Computed values

NiAgPb4 (P4/mmm); PBEsol+DMFT; largest long-lived d-shell local moment in the paramagnetic state 0.074 Bohr magnetons; maximum equal-time d-shell moment 0.968 Bohr magnetons; quasiparticle mass enhancement 1.126
Sc3In3HfSe8 (R-3m); DFT (r2SCAN); minimum optical phonon frequency ω_min at the Γ point (imaginary modes negative) 22.23 cm^-1
In₃AsSb₂ (P3m1), on the lattice of In3PSb2; DFT (PBEsol); minimum optical phonon frequency ω_min at the Γ point (imaginary modes negative) 27.60 cm^-1
Fe₂CoSn (F4̄3m); PET-OMat-S (machine-learned potential); bulk modulus B_0 143 GPa